Computed values

Within DFT (r2SCAN), the RuPtNi₃Al₅ (110) surface in P4mm, No. 99 (6.3 Å thick film) is found to have an electron work function of 4.83 eV.

Within r²SCAN+rVV10, the (001) surface of pyrite-type FeTe2 in Pa-3 (6.2 Å film) is found to have a calculated smallest valence-to-conduction band gap at the same k-point of 0.465 eV.